Simulation summary

r²SCAN+rVV10 gives monoclinic Sn₄SbAsSe₂ in P2/m a tin 5s density of states at the Fermi energy per eV per tin atom of 0.25, a tin 5p density of states at the Fermi energy per eV per tin atom of 0.25, an antimony 5s density of states at the Fermi energy per eV per antimony atom of 0.019, an antimony 5p density of states at the Fermi energy per eV per antimony atom of 0.71, an arsenic 4s density of states at the Fermi energy per eV per arsenic atom of 0.024 and an arsenic 4p density of states at the Fermi energy per eV per arsenic atom of 0.51.